First-principles data

O-vacancy defect in a-InGaZnO$_{4}$ cooled at 270 K ps⁻¹, electron chemical potential at the CBM, ½O$_{2}$ as the reservoir
functional: DFT (r2SCAN)
remark: a learned potential made the glass; not checked against measurements; some of its traps are shallow in r2SCAN, and may ionise in a larger cell
root-mean-square deviation of the formation energy from its site average, charge 0: 0.43 eV